Calculated properties

With MACE-MPA-0 (machine-learned potential), we obtain for AuAgY₂Te (P-6m2, No. 187) a bulk modulus B0 of 64 GPa.